DFT results

[r2SCAN+rVV10] bare Cu(111) surface, C atom (bonded to 2 H, N and C; one of 2 alike) of intact adsorbed ethylenediamine, coverage 1.14 per nm²: internuclear distance of the carbon-hydrogen bond = 1.10 Å, internuclear distance of the carbon-nitrogen bond = 1.47 Å, internuclear distance of the carbon-carbon bond = 1.52 Å, perpendicular height above the outermost heavy atom of the adsorbate-free substrate = 3.2 Å
[PBE0-D3(BJ)//ωB97X-D3(BJ)] exchange reaction SiH2Cl2(g) + Zn(C2H5)2(g) → SiH2ClCH2CH3(g) + Zn(C2H5)Cl(g) (remark: not checked against measurements): activation enthalpy ΔH‡ at 298 K for the singlet pathway from isolated reactants = 68.7 kJ mol⁻¹